Computed values

With GFN1-xTB (tight binding), we obtain for platinum (Pt) (space group I4/mmm) a ΔE vs. FCC of -44.03 meV atom⁻¹.
Calculations on gold (Au) (space group Im-3m) with HSE12s (remark: doubtful: it includes the strain energy of another functional's geometry) yield a ΔE vs. FCC of 33.13 meV atom⁻¹.
With MEAM (force field), we obtain for hcp iridium (space group P63/mmc) a ΔE vs. FCC of 39.87 meV atom⁻¹.
With PET-MAD-S 1.6 (machine-learned potential), we obtain for hexagonal close-packed aluminum a ΔE vs. FCC of 48.13 meV atom⁻¹.
With r²SCAN+rVV10, we obtain for dhcp Pd (space group P63/mmc) a ΔE vs. FCC of 15.47 meV atom⁻¹.
With BLYP, we obtain for hcp Sr (space group P63/mmc) (remark: doubtful: the pseudopotential, basis or grid may have caused an error) a ΔE vs. FCC of -0.96 meV atom⁻¹.